Computed values

[ωB97M-V//r2SCAN+rVV10] amorphous HfO2 with 6.7 OH per nm², tetrakis(dimethylamido)hafnium adsorbed on a full inhibitor layer of benzotriazole (bound by benzotriazole + OH* → C6H4N3* + H2O; 4.2 per nm²), 1.19 nm² cell (remark: not checked against measurements; one patch of a glass that a learned potential made): molecular adsorption energy (negative if bound) = -0.99 eV